{"compound": "TaV3O8", "space_group": "Cmmm", "method": "DFT (PBE)", "D_calc [g/cm^3]": 6.065, "average nearest-neighbor distance [Å]": 1.954, "cell parameter a [Å]": 6.548, "unit-cell parameter b [Å]": 6.584, "c-axis length [Å]": 5.865, "⟨d⟩ from the Ta site to its 6 NNs [Å]": 2.001}